formula	case	theory	remark	result
SiHCl2 adsorbed on Ni-terminated δ-Ni2Si(100) (axes b < a < c) precovered with 13.4 Si per nm²	1.05 nm² cell	rev-vdW-DF2	this method missed its lab check on clean surfaces; the surface itself rearranges	E_f [HCl(g)/SiH4(g)/H2(g) reference] -2.69 eV; change in adsorption energy relative to the clean surface (positive = weaker binding) 0.69 eV
interstitial H near the interfaces of HfO2 on an interfacial SiO2 layer on Si(110)	1.8 Å into the amorphous SiO2 from interface 1, the upper (110) face of Si against SiO2, bonded to 1 O at charge +1, bonded to 1 Hf + 1 Si at charge -1, Fermi level at the VBM of Si, against H2 molecules	HSE	one site in one model; not checked against measurements	E_f (q = +1) 0.18 eV
an interstitial O2 molecule in amorphous Ga-Zn oxide (Ga:Zn = 1:1)	mean over sites beside voids, Fermi level at the conduction band minimum, against O2 gas	HSE06 (relaxed in HSE06)	a learned potential made the glass; not checked against measurements, and a related check on crystals missed; without dispersion	E_f (q = 0) 0.97 eV; E_f (q = -1) -0.03 eV; E_f (q = -2) -0.97 eV
interstitial C atom close to the interface between Al2O3 and 4H-SiC(0001)	5.4 Å into the 4H-SiC from interface 2, the C face, (000-1), of 4H-SiC against Al2O3, bonded to 1 C + 2 Si at charge +2, bonded to 4 Si at charge -2, Fermi level at the VBM of 4H-SiC, against graphite	r²SCAN	one site in one model; the defect moves or rebonds away from this site; its depth differs with its charge; not checked against measurements	E_f (q = -2) 10.68 eV
Ga vacancy near the pseudomorphic In0.5Ga0.5As/InP(001) interface	8.1 Å into the In0.5Ga0.5As from interface 1, at a site bonded to 4 As, Fermi level at the VBM of In0.5Ga0.5As, against α-Ga	HISS	one site in one model; the defect moves or rebonds away from this site; not converged with the cell's size; a hybrid's energy for a metal is a doubtful reference; not checked against measurements	E_f (q = +1) 2.98 eV
HCO on acac-precovered Rh(211) (1.7 acac/nm²)	1.78 nm² cell, acac: acetylacetonate	optB88-vdW//rev-vdW-DF2	the same calculation in rev-vdW-DF2 missed its lab check on clean surfaces	E_f [CH4(g)/H2O(g)/H2(g) reference] 0.91 eV
interstitial H near the interface of amorphous Y2O3 on amorphous SiO2	2.0 Å into the amorphous SiO2 from interface 1, bonded to 1 O at charge +1, bonded to 1 Si at charge -1, Fermi level at the VBM of amorphous Y2O3, against H2 molecules	r²SCAN	one site in one model; includes a wider rearrangement of the stack; not converged with the cell's size; not checked against measurements	E_f (q = -1) 2.46 eV
Hf(MeCp)2(CH3) adsorbed on Hf/N-terminated HfN(100)	-	RPBE//rev-vdW-DF2	the same calculation in rev-vdW-DF2 missed its lab check	ΔEf (vs. Hf(s), CH4(g), H2(g)) 14.36 eV
CH2CHC on the Si-terminated (110) surface of Mo5Si3	-	optB88-vdW//rev-vdW-DF2	the same calculation in rev-vdW-DF2 missed its lab check	formation energy referenced to gas-phase CH4 and H2 2.90 eV
SiH3 on Cl-precovered Ir(111) (7.8 Cl/nm²)	1.03 nm² surface supercell	rev-vdW-DF2	this method missed its lab check on clean surfaces; a bond is so stretched that an adsorbate may be little more than its pieces; the layer rearranges into a higher form than its reference, and a lower one may exist; an adsorbed state may be short-lived; the search may have missed a lower arrangement of the layer	formation energy referenced to gas-phase SiH4 and H2 -1.38 eV
single H atom bound to the Al/Rh-terminated RhAl(110) slab already bearing 4.9 I adatoms per nm²	1.01 nm² surface supercell	rev-vdW-DF2	this method missed its lab check on clean surfaces	formation energy E_f with respect to gaseous H2 -0.32 eV; change in adsorption energy relative to the clean surface (positive = weaker binding) 0.17 eV
C2H5 adsorbed on Al-terminated NiAl(100)	-	RPBE//rev-vdW-DF2	the same calculation in rev-vdW-DF2 missed its lab check	formation energy referenced to gas-phase CH4 and H2 1.00 eV
CH2OH adsorbed on the Ru(0001) surface precovered with 2.9 × 10^14 PF3/cm²	1.02 nm² surface supercell	RPBE//rev-vdW-DF2	the same calculation in rev-vdW-DF2 missed its lab check on clean surfaces	E_f [CH4(g)/H2O(g)/H2(g) reference] 1.76 eV; change in adsorption energy relative to the clean surface (positive = weaker binding) 0.05 eV
interstitial H near the interfaces of Hf0.5Zr0.5O2 on an interfacial SiO2 layer on Si(001)	1.7 Å into the amorphous SiO2 from interface 2, the first interface of SiO2 with Hf0.5Zr0.5O2, bonded to 1 O at charge +1, bonded to 2 Hf at charge -1, Fermi level at the VBM of Si, against H2 molecules	r²SCAN	one site in one model; its depth differs with its charge; not checked against measurements	E_f (q = -1) 0.47 eV
Ir(PF3)* on Si-terminated IrSi(011) (b < a < c) at a preadsorbed Si coverage of 16.5 nm⁻²	1.57 nm² surface supercell	RPBE//rev-vdW-DF2	the same calculation in rev-vdW-DF2 missed its lab check on clean surfaces; the surface itself rearranges; the layer rearranges into a higher form than its reference, and a lower one may exist	formation energy referenced to solid Ir and gas-phase HF, PH3 and H2 -3.02 eV; change in adsorption energy relative to the clean surface (positive = weaker binding) -1.37 eV
In on Si's site near the interface of pseudomorphic Si0.75Ge0.25 on Si(001)	2.1 Å into the Si0.75Ge0.25 from interface 1, at a site bonded to 4 Si, Fermi level at the VBM of Si0.75Ge0.25, against tetragonal In and Si	r²SCAN	one site in one model; not checked against measurements	E_f (q = -1) 1.36 eV